* a-InGaZnO4 model prepared by cooling at 270 K/ps, O atom (bonded to 2 In and 2 Zn at 2.06 to 2.21 Å), defect-free, melt-quenched sample 6: HSE06 on r²SCAN geometries (remark: such values missed their lab check; a learned potential made the glass) ¹⁷O QCC (C_Q) 4.88 MHz